DFT results

Within r2SCAN, AlIn2GaP3As (space group P1) is found to have an energy of mixing from In3GaP3As and Al3GaP3As in the Cm structure of 8.473 meV/atom.